- Ta$_{5}$W$_{4}$Zn [#123]: DFT-r2SCAN shear modulus 72.6 GPa, Young modulus 197 GPa, Poisson coefficient 0.36, density ρ 17 g/cc, modulus of hydrostatic compression 234 GPa, A^U 0.05
- CoIrScSi$_{2}$ [#119]: DFT-r2SCAN λ at the reflectance dip 550 nm, reflectance at the dip 40 %